Simulation summary

Calculations on a W(Si) center in zinc-blende Ge0.5Si0.5 (ordered supercell, q = 0, 2 unpaired spins) with PBEsol (partly with r²SCAN force constants) + T-matrix (remark: not checked against measurements; leaves out scattering by the defect's spin or reorientation; from a small supercell, whose images affect the defect strongly; the real, disordered material conducts heat much less well) yield a phonon frequency at the scattering resonance of 1.7 THz.
With r²SCAN + T-matrix, we obtain for interstitial H in zinc-blende BP (space group F-43m) (charge -1) (remark: not checked against measurements) a phonon frequency at the scattering resonance of 6.3 THz.
With r²SCAN + T-matrix, we obtain for Fe on C's site in 4H-SiC (space group P63mc) (4H polytype, quasi-cubic (k) C site, charge +2, 2 unpaired electrons, Fe relaxed off the site) (remark: not checked against measurements; the defect's scattering is probably a little low; a weak resonance can come from the cell's size; leaves out scattering by the defect's spin or reorientation) a phonon frequency at the scattering resonance of 3.9 THz.
With r²SCAN + T-matrix, we obtain for La on B's site in cubic BAs (space group F-43m) (neutral, La relaxed off the site) (remark: not checked against measurements; rough, as an atom is too loosely held to be harmonic; its structure depends on the supercell's size) a phonon frequency at the scattering resonance of 1.3 THz.
Calculations on a S(C) center in diamond (C) (charge state +2) with PBEsol (partly with r²SCAN force constants) + T-matrix (remark: not checked against measurements; from a small supercell, whose images affect the defect strongly) yield a phonon frequency at the scattering resonance of 14 THz.
With PBEsol (partly with r²SCAN force constants) + T-matrix, we obtain for a vacant O lattice site in ZnInGaO4 (space group R3m) (ordered model, O site with 1 Zn and 3 In neighbors, q = 0) (remark: not checked against measurements; the real, disordered material conducts heat much less well; a lower structure may have been missed; this charge state may not be the stable one) a phonon frequency at the scattering resonance of 1.5 THz.
Calculations on Mn on Si's site in diamond cubic Si (space group Fd-3m) (neutral, 3 unpaired electrons) with r²SCAN + T-matrix (remark: not checked against measurements; leaves out scattering by the defect's spin or reorientation; rough, as its electronic state depends on the k-points; sensitive to a small gap between the defect's levels) yield a phonon frequency at the scattering resonance of 1.6 THz.
Calculations on a Sb(Al) center in wurtzite AlN (charge state +2) with PBEsol (partly with r²SCAN force constants) + T-matrix (remark: not checked against measurements; the defect's scattering is probably a little low; a weak resonance can come from the cell's size) yield a phonon frequency at the scattering resonance of 4.0 THz.
With PBEsol (partly with r²SCAN force constants) + T-matrix, we obtain for a Zn(i) center in diamond-cubic Ge (neutral charge state) (remark: not checked against measurements; from a small supercell, whose images affect the defect strongly; the host's gap nearly or wholly closes in this functional; sensitive to a small gap between the defect's levels) a phonon frequency at the scattering resonance of 3.6 THz.
With HSE06 (partly with r²SCAN force constants) + T-matrix, we obtain for a P(i) center in c-BN (charge state +1) (remark: not checked against measurements; the defect's scattering is probably a little low; a weak resonance can come from the cell's size) a phonon frequency at the scattering resonance of 5.7 THz.
With r²SCAN + T-matrix, we obtain for a Sb(Al) center in sapphire (Al2O3) (neutral charge state) (remark: not checked against measurements) a phonon frequency at the scattering resonance of 3.9 THz.
With HSE06 (partly with r²SCAN force constants) + T-matrix, we obtain for Mg on Ga's site in wurtzite GaN (space group P63mc) (charge -1) (remark: not checked against measurements; the defect's scattering is probably a little low; a weak resonance can come from the cell's size) a phonon frequency at the scattering resonance of 7.7 THz.
With r²SCAN + T-matrix, we obtain for Bi on P's site in zinc-blende InP (space group F-43m) (neutral) (remark: not checked against measurements) a phonon frequency at the scattering resonance of 1.2 THz.
Calculations on a C(Ga) center in zinc-blende GaSb (charge state +1) with r²SCAN + T-matrix (remark: not checked against measurements; the defect's scattering is probably a little low; a weak resonance can come from the cell's size) yield a phonon frequency at the scattering resonance of 2.7 THz.
With PBEsol (partly with r²SCAN force constants) + T-matrix, we obtain for a C(Ga) center in zinc-blende GaAs (neutral charge state with 1 unpaired electron) (remark: not checked against measurements; leaves out scattering by the defect's spin or reorientation; the change in the bonds probably reaches beyond the atoms calculated; from a small supercell, whose images affect the defect strongly) a phonon frequency at the scattering resonance of 3.3 THz.
Calculations on a Sn(Mg) center in MgO (space group Fm-3m) (charge state +2) with PBEsol (partly with r²SCAN force constants) + T-matrix (remark: not checked against measurements; the defect's scattering is probably a little low; a weak resonance can come from the cell's size) yield a phonon frequency at the scattering resonance of 4.6 THz.
With HSE06 (partly with r²SCAN force constants) + T-matrix, we obtain for a F(As) center in zinc-blende InAs (net charge +2, off-centre F in the optimised geometry) (remark: not checked against measurements; the defect's scattering is probably a little low; a weak resonance can come from the cell's size) a phonon frequency at the scattering resonance of 2.5 THz.